{"compound": "tetragonal SrTiO3", "space_group": "I4/mcm", "method": "r2SCAN meta-GGA", "density ρ [g/cm^3]": 5.12, "formation energy ΔE_cp relative to the most competing phases [meV atom⁻¹]": -46, "crystal binding energy relative to isolated atoms [eV per atom]": 6.44, "measured": "SrTiO3 (isometric, Pm-3m): density 5.13 g/cm³ (single crystal)"}
{"compound": "Ba3Pd2", "space_group": "C2/m", "method": "r2SCAN meta-GGA", "density ρ [g/cm^3]": 5.48, "crystal binding energy relative to isolated atoms [eV per atom]": 3.35}
{"compound": "LaCu16Zn8Ge7S31Cl", "space_group": "Cm", "method": "B3LYP", "density ρ [g/cm^3]": 4.10}
{"compound": "Tm6AgTe2", "space_group": "P-62m", "method": "r2SCAN meta-GGA", "density ρ [g/cm^3]": 9.71, "formation energy ΔE_cp relative to the most competing phases [meV atom⁻¹]": 45, "DOS at E_F [per eV per atom]": 0.89}
{"compound": "Ga4Si9P10Te3", "space_group": "P42/mmc", "method": "r2SCAN+rVV10", "density ρ [g/cm^3]": 4.05, "crystal binding energy relative to isolated atoms [eV per atom]": 3.94, "DOS at E_F [per eV per atom]": 0.071}
{"compound": "Sr3TeSe2", "space_group": "P-3m1", "method": "r2SCAN+rVV10", "density ρ [g/cm^3]": 4.67, "formation energy ΔE_cp relative to the most competing phases [meV atom⁻¹]": 15, "crystal binding energy relative to isolated atoms [eV per atom]": 4.55}
{"compound": "La4Zn3O9", "space_group": "Pnma", "method": "r2SCAN meta-GGA", "density ρ [g/cm^3]": 6.68, "formation energy ΔE_cp relative to the most competing phases [meV atom⁻¹]": 55, "crystal binding energy relative to isolated atoms [eV per atom]": 5.72}
{"compound": "Ba2ZnNiO5", "space_group": "Amm2", "method": "r2SCAN+U", "density ρ [g/cm^3]": 6.03, "formation energy ΔE_cp relative to the most competing phases [meV atom⁻¹]": 72}
{"compound": "PbCe8Cu2O20", "space_group": "I41/a", "method": "r2SCAN meta-GGA", "density ρ [g/cm^3]": 7.24, "formation energy ΔE_cp relative to the most competing phases [meV atom⁻¹]": 67, "crystal binding energy relative to isolated atoms [eV per atom]": 6.20}
{"compound": "Hg3(BO3)2", "space_group": "R-3c", "method": "r2SCAN meta-GGA", "density ρ [g/cm^3]": 7.77, "formation energy ΔE_cp relative to the most competing phases [meV atom⁻¹]": -21, "crystal binding energy relative to isolated atoms [eV per atom]": 4.22}
{"compound": "Co2ZrGe", "space_group": "P63/mmc", "method": "r2SCAN meta-GGA", "density ρ [g/cm^3]": 8.07, "formation energy ΔE_cp relative to the most competing phases [meV atom⁻¹]": 130, "crystal binding energy relative to isolated atoms [eV per atom]": 5.14, "DOS at E_F [per eV per atom]": 0.40}
{"compound": "CaCuSb", "space_group": "P4/nmm", "method": "r2SCAN+rVV10", "density ρ [g/cm^3]": 5.53, "formation energy ΔE_cp relative to the most competing phases [meV atom⁻¹]": 51, "crystal binding energy relative to isolated atoms [eV per atom]": 3.78, "DOS at E_F [per eV per atom]": 0.10}
{"compound": "KAlTe2", "space_group": "I4/mcm", "method": "r2SCAN meta-GGA", "density ρ [g/cm^3]": 4.07, "crystal binding energy relative to isolated atoms [eV per atom]": 3.21}
{"compound": "CaCo2Pt2", "space_group": "I4/mmm", "method": "r2SCAN meta-GGA", "density ρ [g/cm^3]": 10.48, "formation energy ΔE_cp relative to the most competing phases [meV atom⁻¹]": 360, "crystal binding energy relative to isolated atoms [eV per atom]": 4.83, "DOS at E_F [per eV per atom]": 0.80}
{"compound": "CoRhGa2", "space_group": "P4/mmm", "method": "r2SCAN meta-GGA", "density ρ [g/cm^3]": 9.88, "formation energy ΔE_cp relative to the most competing phases [meV atom⁻¹]": 7, "crystal binding energy relative to isolated atoms [eV per atom]": 4.41, "DOS at E_F [per eV per atom]": 0.34}
{"compound": "NaAgNi2V2O8", "space_group": "P21/m", "method": "r2SCAN+rVV10", "density ρ [g/cm^3]": 4.57, "formation energy ΔE_cp relative to the most competing phases [meV atom⁻¹]": 74, "crystal binding energy relative to isolated atoms [eV per atom]": 5.22}
{"compound": "Sb2O3", "space_group": "Cmcm", "method": "r2SCAN meta-GGA", "density ρ [g/cm^3]": 4.75, "formation energy ΔE_cp relative to the most competing phases [meV atom⁻¹]": 57, "crystal binding energy relative to isolated atoms [eV per atom]": 4.07, "measured": "Sb2O3 (phase not stated): cohesive energy 4.14 eV per atom (heats of formation); Sb2O3 (valentinite, Pccn): density 5.7 g/cm³"}
{"compound": "La7Se10", "space_group": "Cc", "method": "r2SCAN meta-GGA", "density ρ [g/cm^3]": 6.17, "formation energy ΔE_cp relative to the most competing phases [meV atom⁻¹]": 18, "crystal binding energy relative to isolated atoms [eV per atom]": 5.42, "DOS at E_F [per eV per atom]": 0.47}
{"compound": "Zr36Cd15In3N19", "space_group": "P3m1", "method": "r2SCAN meta-GGA", "density ρ [g/cm^3]": 7.31, "formation energy ΔE_cp relative to the most competing phases [meV atom⁻¹]": 41, "crystal binding energy relative to isolated atoms [eV per atom]": 5.47, "DOS at E_F [per eV per atom]": 0.35}
{"compound": "TlBa4InTa2O12", "space_group": "I41/a", "method": "r2SCAN meta-GGA", "density ρ [g/cm^3]": 8.06, "formation energy ΔE_cp relative to the most competing phases [meV atom⁻¹]": 3, "crystal binding energy relative to isolated atoms [eV per atom]": 5.93}
{"compound": "Zr24N31", "space_group": "R3", "method": "r2SCAN meta-GGA", "density ρ [g/cm^3]": 7.01, "formation energy ΔE_cp relative to the most competing phases [meV atom⁻¹]": 102, "crystal binding energy relative to isolated atoms [eV per atom]": 6.90, "DOS at E_F [per eV per atom]": 0.08}
{"compound": "Zr3NbCu8Si8", "space_group": "P4/mmm", "method": "r2SCAN meta-GGA", "density ρ [g/cm^3]": 6.49, "formation energy ΔE_cp relative to the most competing phases [meV atom⁻¹]": 65, "crystal binding energy relative to isolated atoms [eV per atom]": 5.01, "DOS at E_F [per eV per atom]": 0.36}
{"compound": "Pt2GaGeSe8", "space_group": "P2/m", "method": "r2SCAN meta-GGA", "density ρ [g/cm^3]": 7.34, "formation energy ΔE_cp relative to the most competing phases [meV atom⁻¹]": 72, "crystal binding energy relative to isolated atoms [eV per atom]": 3.57, "DOS at E_F [per eV per atom]": 0.35}
{"compound": "CoSnTe", "space_group": "Pbca", "method": "r2SCAN meta-GGA", "density ρ [g/cm^3]": 8.33, "formation energy ΔE_cp relative to the most competing phases [meV atom⁻¹]": 113, "crystal binding energy relative to isolated atoms [eV per atom]": 3.47}